Simulation summary

Q: What does r2SCAN+rVV10 give for Sr3Sc4Zn10 (space group P-6m2)?
A: The formation energy is -0.34 eV/atom.

Task: estimate the revTPSS result for TiScN (space group P4/nmm).
Answer: formation energy -1.34 eV/atom

Q: What does r²SCAN give for Ti8C7 (space group P-3m1)?
A: The formation energy is -0.93 eV/atom.

Task: estimate the r²SCAN result for Ca2BaLi4Si2N6 (space group C2/m).
Answer: formation energy -0.99 eV/atom

Q: What does r2SCANh give for Ca24PtSn3O32 (space group Pm-3m)?
A: The formation energy is -2.92 eV/atom.

Task: estimate the r2SCAN+rVV10 result for Cd5Hg5Te2S8 (space group Pmc2_1).
Answer: formation energy -0.47 eV/atom

Task: estimate the r2SCAN+rVV10 result for Tl2NaKTe4 (space group P4/mcc).
Answer: formation energy -0.58 eV/atom

Task: estimate the r²SCAN result for Pd3Ni3Ti2 (space group P3m1).
Answer: formation energy -0.50 eV/atom

Q: What does r2SCAN+U give for MoTaO5 (space group C2/m)?
A: The formation energy is -2.54 eV/atom.

Task: estimate the HSE06+D3 result for W3O12S (space group P2_1).
Answer: formation energy -1.78 eV/atom

Q: What does r²SCAN give for Al2YC2 (space group P6_3/mmc)?
A: The formation energy is -0.39 eV/atom.

Task: estimate the r2SCAN+rVV10 result for Hf3ScCsN5 (space group R3m).
Answer: formation energy -1.79 eV/atom

Task: estimate the HSE06+D3 result for W2Al3Bi3Se13 (space group P312).
Answer: formation energy -0.61 eV/atom

Task: estimate the r²SCAN result for half-Heusler RhTiSb (space group F-43m).
Answer: formation energy -0.94 eV/atom

Task: estimate the r²SCAN result for Pd10Ni8Ti4ScLu (space group P4/mmm).
Answer: formation energy -0.61 eV/atom

Task: estimate the r2SCAN+rVV10 result for La3NTe (space group Pnma).
Answer: formation energy -1.32 eV/atom

Task: estimate the r2SCAN+rVV10 result for bismuth disulfide (space group C2/m).
Answer: formation energy -0.37 eV/atom

Task: estimate the r²SCAN result for MoNaO3 (space group Im-3).
Answer: formation energy -2.20 eV/atom

Q: What does r²SCAN give for Au5Rh8Ti12 (space group I4/mmm)?
A: The formation energy is -0.66 eV/atom.

Q: What does r²SCAN give for NbTaTi2HfC5 (space group Cm)?
A: The formation energy is -0.90 eV/atom.

Task: estimate the r2SCAN+rVV10 result for WTaTe (space group P4/nmm).
Answer: formation energy -0.06 eV/atom

Measurements on MoO3 (orthorhombic, Pnma) find a formation enthalpy of -1.9308 eV/atom (298.15 K, combustion calorimetry).
Task: estimate the r2SCAN+U result for molybdic anhydride (space group P2_12_12_1).
Answer: formation energy -1.88 eV/atom

Task: estimate the r²SCAN result for FeZrGe2 (space group Pbam).
Answer: formation energy -0.48 eV/atom

Q: What does r2SCAN+rVV10 give for Al2BaAs2 (space group P2_1/c)?
A: The formation energy is -0.87 eV/atom.

Q: What does r²SCAN give for Sn2Ta2Ti7C6As2 (space group P2/m)?
A: The formation energy is -0.88 eV/atom.

Task: estimate the r²SCAN result for Pt2RuNi3 (space group C2/m).
Answer: formation energy -0.01 eV/atom

Q: What does r²SCAN give for Pt4Na3Ge4 (space group I-43m)?
A: The formation energy is -0.55 eV/atom.

Q: What does r²SCAN give for Sn4Au4MnLi3 (space group P-43m)?
A: The formation energy is -0.37 eV/atom.

Task: estimate the r²SCAN result for Be2Si2SbAs3 (space group Pmma).
Answer: formation energy -0.17 eV/atom

Q: What does HSE give for Hf2B2O7 (space group Pnma)?
A: The formation energy is -3.12 eV/atom.

Task: estimate the r²SCAN result for Li8Te2SeS (space group I4/mmm).
Answer: formation energy -1.30 eV/atom

Q: What does r²SCAN give for GaSr3LiAs2S2 (space group P2/m)?
A: The formation energy is -1.62 eV/atom.